Simulation summary

crystal  space group  functional  remark  result
Nb10Ge6P  P-31m  r2SCAN meta-GGA  -  Re εr at 633 nm wavelength -2.3; optical dielectric constant (imaginary part, 633 nm) 22
Al2Pd3Ti  P4/mmm  r2SCAN meta-GGA  -  slope of ln(magnetic moment) vs. ln(volume) 1.33; bulk modulus 165 GPa
BaSCl  Immm  r2SCAN+rVV10  -  effective hole mass parallel to b 1.6 m0; effective hole mass parallel to a 1.8 m0
Mg2Na2O3  P21/c  r2SCAN shifted to the HSE06 gap  -  refractive index nb at 589 nm 1.63; principal refractive index at 589 nm (axis inclined 56° to c) 1.64; refractive index at 589 nm in a direction 28° from the a axis 1.65
VMoIrPt  Pmmm  r2SCAN meta-GGA  -  cell volume per atom 14.4 Å3/atom
Pu3CeRb3S8  R-3m  HSE06 hybrid DFT  -  calculated minimum direct band gap 1.07 eV
NpBi2YO8  Cmmm  r2SCAN meta-GGA  -  VB1–VB2 splitting 1.31 eV
ZrFe4Sn  F-43m  r2SCAN meta-GGA  metallic, and in good metals electrons carry most of the heat  K/μ 2.14; longitudinal wave speed cL 4.93 km/s; S-wave velocity VS 2.64 km/s; average elastic wave velocity vm 2.95 km/s; T_Debye 356 K; κph,min 0.93 W/m·K